r2SCAN ΔSCF run on amorphous InGaZnO4 (cooled at 3 K/ps), In atom (with a share of the trapped electrons; neighbours O at 2.07, 2.14, 2.20, 2.28 and 2.43 Å; nearest metal In at 2.85 Å; 1.89 Å from the defect) at an O vacancy holding one H (charge -1; as H on metal; the missing O was bonded to 3 In; nearest metals In at 1.9 Å, In at 1.9 Å, In at 2.0 Å, Zn at 2.9 Å and Ga at 3.5 Å) (remark: not checked against measurements; a learned potential made the glass; metals trap two of the electrons, and in HSE06 such forms are almost never as stable as charge +1; includes a lasting rearrangement of the glass; without the cell's charged background, about 0.2 eV higher per unit of positive charge) finished: core-level In 3d binding-energy shift (relative to its element's mean in the defect-free film) = -0.53 eV